Simulation summary

beta-silicon nitride, K substituting for Si (KSi) by r2SCAN (remark: this charge state isn't settled) -> nearest-neighbor K-N distance (charge state +2) 2.25 Å, Δr(K) from the lattice site, q = +2 1.44 Å, nearest-neighbor K-N distance (charge state +1) 2.26 Å, Δr(K) from the lattice site, q = +1 1.37 Å, nearest-neighbor K-N distance (charge state -2) 2.44 Å, Δr(K) from the lattice site, q = -2 2.33 Å
wurtzite gallium nitride (P6₃mc, No. 186), K substituting for Ga (KGa) by DD-RSH-CAM -> nearest-neighbor K-N distance (charge state +1) 2.33 Å, Δr(K) from the lattice site, q = +1 0.18 Å, nearest-neighbor K-N distance (charge state 0) 2.31 Å, Δr(K) from the lattice site, q = 0 0.19 Å, nearest-neighbor K-N distance (charge state -1) 2.29 Å, Δr(K) from the lattice site, q = -1 0.16 Å